{"compound": "β-Ga₂O₃/β-(In₀.₁₂₅Ga₀.₈₇₅)₂O₃ heterojunction, coherently strained to (001)-oriented β-Ga₂O₃", "method": "a dielectric-dependent hybrid + SOC", "remark": "this method failed a lab check: barrier for holes", "valence-band offset (β-Ga2O3 minus β-(In0.125Ga0.875)2O3) [eV]": -0.0103}